{"compound": "HfCuSn", "space_group": "P6_3mc", "method": "PBEsol + spin-orbit coupling", "(1/ρ)(dρ/dT) at 300 K [% per K]": 0.35, "electrical resistivity at 77 K [μΩ·cm]": 6.9, "ρ_wire (8 nm, 300 K, best of three axes) [μΩ·cm]": 29, "current-weighted electron mean free path at 300 K [nm]": 7.2, "Drude relaxation time at 300 K [fs]": 16, "Wiedemann–Franz electronic thermal conductivity at 300 K [W/m·K]": 20}
{"compound": "HfTi3N4", "space_group": "Cmmm", "method": "PBEsol + spin-orbit coupling", "(1/ρ)(dρ/dT) at 300 K [% per K]": 0.43, "electrical resistivity at 77 K [μΩ·cm]": 1.5, "ρ_wire (8 nm, 300 K, best of three axes) [μΩ·cm]": 22, "current-weighted electron mean free path at 300 K [nm]": 4.0, "Drude relaxation time at 300 K [fs]": 5.5, "Wiedemann–Franz electronic thermal conductivity at 300 K [W/m·K]": 41}
{"compound": "YPd2Al", "space_group": "P6_3/mmc", "method": "r2SCAN", "(1/ρ)(dρ/dT) at 300 K [% per K]": 0.36, "electrical resistivity at 77 K [μΩ·cm]": 2.7, "ρ_wire (8 nm, 300 K, best of three axes) [μΩ·cm]": 24, "current-weighted electron mean free path at 300 K [nm]": 7.7, "Drude relaxation time at 300 K [fs]": 11, "Wiedemann–Franz electronic thermal conductivity at 300 K [W/m·K]": 44}
{"compound": "NdRuSi2", "space_group": "P2_1/m", "method": "r2SCAN", "(1/ρ)(dρ/dT) at 300 K [% per K]": 0.38, "electrical resistivity at 77 K [μΩ·cm]": 4.9, "ρ_wire (8 nm, 300 K, best of three axes) [μΩ·cm]": 51, "current-weighted electron mean free path at 300 K [nm]": 6.8, "Drude relaxation time at 300 K [fs]": 10, "Wiedemann–Franz electronic thermal conductivity at 300 K [W/m·K]": 21}
{"compound": "L21 YPd2Sn", "method": "r2SCAN", "(1/ρ)(dρ/dT) at 300 K [% per K]": 0.34, "electrical resistivity at 77 K [μΩ·cm]": 25, "ρ_wire (8 nm, 300 K, best of three axes) [μΩ·cm]": 130, "current-weighted electron mean free path at 300 K [nm]": 2.3, "Drude relaxation time at 300 K [fs]": 2.3, "Wiedemann–Franz electronic thermal conductivity at 300 K [W/m·K]": 7.3}
{"compound": "PtSnSi", "space_group": "R-3m", "method": "PBEsol + spin-orbit coupling", "(1/ρ)(dρ/dT) at 300 K [% per K]": 0.35, "electrical resistivity at 77 K [μΩ·cm]": 3.9, "ρ_wire (8 nm, 300 K, best of three axes) [μΩ·cm]": 24, "current-weighted electron mean free path at 300 K [nm]": 6.1, "Drude relaxation time at 300 K [fs]": 6.2, "Wiedemann–Franz electronic thermal conductivity at 300 K [W/m·K]": 39}
{"compound": "LaMg2Sb2", "space_group": "P-3m1", "method": "r2SCAN", "(1/ρ)(dρ/dT) at 300 K [% per K]": 0.34, "electrical resistivity at 77 K [μΩ·cm]": 14, "ρ_wire (8 nm, 300 K, best of three axes) [μΩ·cm]": 59, "current-weighted electron mean free path at 300 K [nm]": 4.2, "Drude relaxation time at 300 K [fs]": 7.5, "Wiedemann–Franz electronic thermal conductivity at 300 K [W/m·K]": 12}
{"compound": "LaRh2B2C", "space_group": "I4/mmm", "method": "r2SCAN", "(1/ρ)(dρ/dT) at 300 K [% per K]": 0.40, "electrical resistivity at 77 K [μΩ·cm]": 2.2, "ρ_wire (8 nm, 300 K, best of three axes) [μΩ·cm]": 28, "current-weighted electron mean free path at 300 K [nm]": 10, "Drude relaxation time at 300 K [fs]": 16, "Wiedemann–Franz electronic thermal conductivity at 300 K [W/m·K]": 46}